Computed values

We ran PBEsol on Nb substituting for Ti (6-fold site) in Ti2Co (Fd-3m) (1 in 16) and found that its density of states N(E) averaged over approximately E_F ± 0.4 eV is 1.248 states/eV per atom.

When AgHg2AlTe4 (I-42m) is calculated with r²SCAN, the formation enthalpy is -0.31 eV per atom.

We ran r²SCAN on a chlorine-on-fluorine substitution in TiF3 (Pm-3m) (on 1 of 24 sublattice sites) and found that its cell parameter a is 3.882 Å, its average bond length at the dopant site (2 nearest neighbors) is 2.373 Å and its volumetric strain based on volume per atom is -2.301 %.

When a manganese-on-vanadium substitution in Ta2NbVN4 (P-6m2) (on 1 of 4 sublattice sites) is calculated with WC (remark: doubtful: the moment doesn't fit the electron count, so bands are partly filled on this k-mesh), the computed energy gap between occupied and unoccupied states is 0.000 eV.

We ran PBEsol on a (010)-oriented surface of Ca2C2At (C2/c) (t_film = 4.2 Å) and found that its γ_surf is 0.59 J/m^2.

We ran PBEsol on a (110) film of GaO (about 9 Å thick, with In for the outermost Ga) and found that its nearest-neighbor distance averaged over all atoms is 1.918 Å, its separation of the outermost nuclei along the surface normal is 8.043 Å and its substituent–host nearest-neighbor distance in the film is 2.122 Å.

We ran PBEsol on an indium-on-antimony substitution in anti-Th3P4-type Gd4Sb3 (on 1 of 12 sublattice sites) and found that its density of states N(E) averaged over approximately E_F ± 0.4 eV is 2.983 states/eV per atom, its spin polarization near the Fermi level is -74.17 %, its cell spin magnetic moment is 119.1 μB and its largest atomic spin magnetic moment is 7.231 μB.

We ran HSE06 on a neutral vacancy on the silver sublattice in Ag2CrGaO4 (C2/m) (32-atom supercell, elemental reference states) (remark: doubtful: it includes the strain energy of another functional's geometry) and found that its formation energy E_f is 1.69 eV.

We ran LDA on the (11-20) surface of TiCrC (R3m) (8.9 Å film) and found that its vacuum work function is 3.35 eV.

We ran r²SCAN on ordered PbS0.75Te0.25 (Amm2) and found that its computed maximum gap around the Fermi energy is 0.677 eV and its computed energy gap between occupied and unoccupied states is 0.677 eV.

When a two-dimensional structure of BiSeBr (P3m1) (2-layer-thick film) is calculated with rVV10, the energy of cleavage is 0.34 J/m^2.

When a (100)-oriented surface of SrRhCoAs2 (I-4m2) (t_film = 7.8 Å) is calculated with r²SCAN, the vacuum work function is 4.03 eV.

We ran LDA on a neutral boron interstitial in Ti5Mo3 (Pmm2) (supercell of 32 atoms) and found that its density of states N(E) averaged over approximately E_F ± 0.4 eV is 1.331 states/eV per atom.

When an aluminum-on-cobalt substitution in HfCoSi (Pnma) (on 1 of 8 sublattice sites) is calculated with PBEsol, the density of states N(E) averaged over approximately E_F ± 0.4 eV is 0.636 states/eV per atom.

When a lead-on-indium substitution in In2Se (P6_3/mmc) (on 1 of 16 sublattice sites) is calculated with LDA, the density of states N(E) averaged over approximately E_F ± 0.4 eV is 0.376 states/eV per atom.

We ran PBEsol on the (110) surface of CsZnI3 (C2/m) (8.2 Å film) and found that its computed minimum direct band gap is 3.481 eV.

When a (10-10)-oriented surface of NbMn2 (P6_3/mmc) (t_film = 12.4 Å) is calculated with HSE06, the computed band gap is 0.00 eV.

We ran PBEsol on the (101) surface of CaWO4 (I41/a) (4.7 Å film) and found that its computed band gap is 5.03 eV.

We ran LDA on MgZn2In2O6 (Cm) and found that its average volume per atom is 12.4 Å³ per atom.

We ran r2SCAN+D4 on inverse spinel CuGa2O4 (Imma) and found that its largest atomic spin magnetic moment is 0.695 μB.

When a tellurium-on-arsenic substitution in K4BeAs2 (R-3m) (on 1 of 8 sublattice sites) is calculated with r2SCAN+SOC (remark: doubtful: it includes the strain energy of another functional's geometry), the substitution energy is 0.17 eV.

We ran MACE-MPA-0 (machine-learned potential) on Pt10NiPd (Cm) and found that its average volume per atom is 15.4 Å³ per atom.

When elpasolite Rb2NaCuF6 is calculated with PBEsol, the formation enthalpy is -2.29 eV per atom.

When a gold-on-nickel substitution in NiAgCu2 (P4/mmm) (on 1 of 8 sublattice sites) is calculated with PET-OMat-S (machine-learned potential), the substitution energy is -0.19 eV.